Computed values

Task: estimate the r2SCAN result for Ti3AlC (space group Pm-3m) (-1.2% biaxial strain in the (001) plane) (remark: without LO-TO splitting).
Answer: maximum zone-center phonon frequency (no LO-TO splitting) 730 cm⁻¹

Task: estimate the MACE-MPA-0 (machine-learned potential) result for GaCoIrSc (space group F-43m, #216) (remark: without LO-TO splitting).
Answer: maximum zone-center phonon frequency (no LO-TO splitting) 254 cm⁻¹